Calculated properties

formula	symmetry	method	result
RbScO2	P63/mmc	G0W0@r2SCAN (with r2SCAN's spin-orbit coupling added)	minimum vertical band gap from one-shot GW with spin-orbit coupling 6.38 eV; computed G₀W₀+SOC gap difference E_g(direct) − E_g(fundamental) 0.49 eV
K4SiSe4	P-421c	r2SCAN	magnetic moment 0.00 μ_B/atom